First-principles data

With r²SCAN, we obtain for W(Cr) (q = 0) in WCr2BiO8 [Cmmm] (24-atom host supercell, chemical potentials taken from the elemental phases) (remark: doubtful: it includes the strain energy of another functional's geometry) a defect formation enthalpy ΔHf of -0.24 eV. With PET-OMAD-S (machine-learned potential), we obtain for V(Hf) (q = 0) in C49 HfGe2 (Hf-rich limit, 30-atom supercell) a defect formation enthalpy ΔHf of 2.47 eV. With HSE, we obtain for V(O) (q = 0) (site 3 of 9) in Al2O3 [Pm] (Al-rich limit, 30-atom supercell) a defect formation enthalpy ΔHf of 1.50 eV. Calculations on Ti(Ru) (q = 0) (site 2 of 2) in TiRu3O8 [P2/m] (48-atom host supercell, chemical potentials taken from the elemental phases) with MACE-MPA-0 (machine-learned potential) yield a defect formation enthalpy ΔHf of -5.20 eV. With OFR2, we obtain for Zr(Si) (q = 0) (next to 6 Sc and 3 Zr) in ScZrSi [P-62m] (27-atom host supercell, chemical potentials taken from the elemental phases) (remark: doubtful: it includes the strain energy of another functional's geometry) a defect formation enthalpy ΔHf of 3.32 eV. With LDA, we obtain for N(i) (q = 0) in AgSn2TeSe3 [R-3m] (28-atom host supercell, chemical potentials taken from the elemental phases) (remark: doubtful: it includes the strain energy of another functional's geometry) a defect formation enthalpy ΔHf of 1.00 eV. With rev-vdW-DF2, we obtain for V(Pt) (q = 0) (5-fold site) in Ca2Pt3InAl4 [P-4m2] (30-atom host supercell, chemical potentials taken from the elemental phases) (remark: doubtful: it includes the strain energy of another functional's geometry) a defect formation enthalpy ΔHf of 3.19 eV. Calculations on Pt(i) (q = 0) in Sr6RhPt [P-31c] (32-atom host supercell, chemical potentials taken from the elemental phases) with HSE (remark: doubtful: it includes the strain energy of another functional's geometry) yield a defect formation enthalpy ΔHf of -1.44 eV. With HSE, we obtain for a neutral O interstitial in TaMo [P4/nmm] (32-atom cell, Ta-rich) (remark: doubtful: it includes the strain energy of another functional's geometry) a defect formation enthalpy ΔHf of -1.76 eV. With HSE, we obtain for V(Ge) (q = 0) (5-fold site) in YPt2Ge2 [P4/nmm] (30-atom host supercell, chemical potentials taken from the elemental phases) (remark: doubtful: it includes the strain energy of another functional's geometry) a defect formation enthalpy ΔHf of 2.27 eV. With HSE, we obtain for V(Pt) (q = 0) (site 3 of 3) in La2Pt4AlGe3 [P-4m2] (30-atom host supercell, chemical potentials taken from the elemental phases) (remark: doubtful: it includes the strain energy of another functional's geometry) a defect formation enthalpy ΔHf of 3.12 eV. Calculations on a neutral Ge vacancy (8-fold site) in Ru3PtNi3Ge4 [P3m1] (33-atom cell, from the pure elements) with GGA-PBEsol yield a defect formation enthalpy ΔHf of 3.26 eV. Calculations on a neutral Si-on-Mo antisite in MoNi2Si2 [P4/mbm] (30-atom cell, from the pure elements) with GGA-PBEsol yield a defect formation enthalpy ΔHf of 1.89 eV. With r²SCAN-L, we obtain for a neutral Ti vacancy (8-fold site) in Ti5In3 [P63/mcm] (32-atom cell, In-rich) (remark: doubtful: it includes the strain energy of another functional's geometry) a defect formation enthalpy ΔHf of 1.29 eV. Calculations on a neutral Ge vacancy (site 2 of 2) in Si3CGe2 [C2221] (24-atom cell, from the pure elements) with GGA-PBEsol yield a defect formation enthalpy ΔHf of 2.09 eV. Calculations on V(Hf) (q = 0) (site 2 of 4) in Hf7C3 [R-3m] (Hf-rich limit, 30-atom supercell) with MACE-MPA-0 (machine-learned potential) yield a defect formation enthalpy ΔHf of 6.70 eV. Calculations on a neutral B vacancy (site 2 of 5) in Ga2AlB5N8 [Pm] (32-atom cell, from the pure elements) with r²SCAN yield a defect formation enthalpy ΔHf of 6.43 eV. Calculations on O(i) (q = 0) in Hf3Rh4In [R-3m] (32-atom host supercell, chemical potentials taken from the elemental phases) with GGA-PBEsol yield a defect formation enthalpy ΔHf of -3.15 eV. Calculations on Te(Sc) (q = 0) (next to 6 Sb) in Sc3Sb2Te [P63/mmc] (48-atom host supercell, chemical potentials taken from the elemental phases) with r²SCAN yield a defect formation enthalpy ΔHf of 5.19 eV. Calculations on V(Pd) (q = 0) (11-fold site) in Pd3Ni3Ag2Sn4 [P2/m] (24-atom host supercell, chemical potentials taken from the elemental phases) with optB88-vdW (remark: doubtful: it includes the strain energy of another functional's geometry) yield a defect formation enthalpy ΔHf of -0.09 eV. Calculations on Si(i) (q = 0) in SnSi4 [Imma] (Si-rich limit, 50-atom supercell) with MACE-MPA-0 (machine-learned potential) yield a defect formation enthalpy ΔHf of 2.33 eV. With MACE-MPA-0 (machine-learned potential), we obtain for V(Si) (q = 0) (next to 4 Si) in Sn4GeSi3 [R3m] (32-atom host supercell, chemical potentials taken from the elemental phases) a defect formation enthalpy ΔHf of 1.58 eV. Calculations on Al(i) (q = 0) in In2GaAl3Sb6 [P-4m2] (24-atom host supercell, chemical potentials taken from the elemental phases) with HSE (remark: doubtful: it includes the strain energy of another functional's geometry) yield a defect formation enthalpy ΔHf of 2.43 eV. With GGA-PBEsol, we obtain for Mg(i) (q = 0) in Mg2Au3Ag4 [C2/m] (36-atom host supercell, chemical potentials taken from the elemental phases) (remark: doubtful: a label or description may not fit the structure that was computed) a defect formation enthalpy ΔHf of 2.01 eV.